Calculated properties

Task: estimate the r²SCAN+rVV10 result for the reaction Ti(NMe2)4 → Ti(NMe2)3* + NMe2* (Ti(NMe2)4 = tetrakis(dimethylamido)titanium) on clean ruthenium (0001) surface (surface cell area 1.01 nm²).
Answer: Bader charge of the reacting Ru atom at the transition state -0.08 e, Bader charge of the reacting Ti atom at the transition state 1.86 e and Bader charge of the reacting N atom at the transition state -1.13 e